At the r²SCAN level, SnGeSiO6 (P312) (ε_biax = -3% in the (0001) plane) shows an atomic volume of 9.3 Å3/atom.
According to GGA-PBEsol, MgLa2 (Cmcm) has an atomic volume of 31.6 Å3/atom.
According to PBEsol+U, Be4ZnSe5 (I-4m2) has an atomic volume of 17.9 Å3/atom.
According to DFT-LDA, K3P (P63/mmc) has an atomic volume of 32.1 Å3/atom.
At the LAK level, YScAu (I4mm) shows an atomic volume of 25.3 Å3/atom.
According to r²SCAN, LaAg2Al2 (I4/mmm) has an atomic volume of 21.5 Å3/atom.
According to SevenNet-l3i5 (machine-learned potential), LiSi2P3 (Imm2) has an atomic volume of 19.1 Å3/atom.
According to r²SCAN, ZnZrRuRh (F-43m) has an atomic volume of 15.3 Å3/atom.